Calculated properties

adsorbate-free Mo(110), band of the bend of CH bonded to two C and Co (mixed with the C-C stretch of CH bonded to two C and Co; the 4th highest in wavenumber of 6 such; 2 modes per cell) at the reacting site after the step CoCp(CO)2 → Co(C5H5)(CO)* + CO*, cell area 1.1 nm² by r2SCAN+rVV10 (remark: the product may have lower forms) → proportion of the band due to the named motion 60 %